[PBEsol] Sr4ZrTi3O12 [Pmmm]: me* = 0.60 mₑ
[PBE] InTaO4 (indium orthotantalate) [Cmmm], biaxially strained by -2% in the (100) plane: lattice constant a = 6.887 Å, b lattice parameter = 6.955 Å, length of lattice vector c = 3.102 Å, mass per unit volume = 8.040 g cm⁻³, mean distance to the closest neighbouring atom = 2.013 Å, shortest In–neighbor distance in the first coordination shell = 2.136 Å
[PBE+U] LiGeVO4 [Cmcm]: magnetization M = 0.0 μ_B/atom
[PBE+D2] Zn2GeSe3 [P3m1]: calculated energy gap = 0.9 eV
[SevenNet-0 (machine-learned potential)] ScAlN2 [P3m1]: VRH shear modulus G = 60.44 GPa, VRH-averaged elastic modulus E = 160.5 GPa, elastic tensor component C11 = 233.4 GPa, elastic tensor component C12 = 99.61 GPa, elastic tensor component C13 = 120.0 GPa, elastic tensor component C33 = 258.6 GPa
[PET-OMat-S (machine-learned potential)] Ba2AgAuP2 [P-6m2]: E_form = -0.8 eV atom⁻¹
[PET-MAD-S 1.6 (machine-learned potential)] Ir2Pd [I4/mmm], -1.5% uniaxial strain parallel to [001]: volume per atom = 14 Å³/atom
[PET-OMat-S+D3(BJ) (machine-learned potential)] ScOCl [P4/nmm] (remark: doubtful: it relaxed to a cell whose proportions differ from the given one's by over 8%; without LO-TO splitting): highest optical phonon frequency at Γ = 608 cm-1
[LDA] AlGaMgO4 [R3m]: calculated direct band gap = 2.970 eV
[r2SCAN] Co4GeSi3 [P21], +2.4% uniaxial strain along [010]: N(E) within ~0.4 eV of EF = 0.484 states/eV per atom, E(ε) − E(0) = 4.527 meV atom⁻¹, uniaxial stress (tension positive) = 5.417 GPa
[LDA] ZnSe (zinc monoselenide): E_form = -0.7 eV atom⁻¹; vs measured: formation enthalpy = -0.8447 eV/atom (298 K)
[r2SCAN] ordered ZnS0.5Se0.5 [P-4m2]: E_form = -0.9 eV atom⁻¹
[PBEsol] NbMnGe [P-62m]: N(E) within ~0.2 eV of EF = 0.674 states/eV per atom, spin polarisation of the electronic states near the Fermi level = 30.88 %, largest atomic spin magnetic moment = 0.823 μB
[PBEsol+U] HfZrTi2O8 [P2] (remark: doubtful): directional harmonic mean hole mass ⟨1/mh*⟩⁻¹ = 1.696 mₑ
[PBEsol] MoFeIr2B2 [Pmn21], biaxially strained by +1% in the (010) plane: N(E) within ~0.4 eV of EF = 0.611 states/eV per atom, spin polarisation of the electronic states near the Fermi level = -8.33 %, largest atomic spin magnetic moment = 2.216 μB, E(ε) − E(0) = 2.388 meV atom⁻¹, average of the two in-plane principal stresses (tension taken as positive) = 3.383 GPa
[PBE] AgCrSe2 (silver chromium diselenide) [R-3m], keeping the NaCrSe2 lattice: mean distance to the closest neighbouring atom = 2.685 Å, average distance from the Ag site to its 6 nearest neighbors = 2.963 Å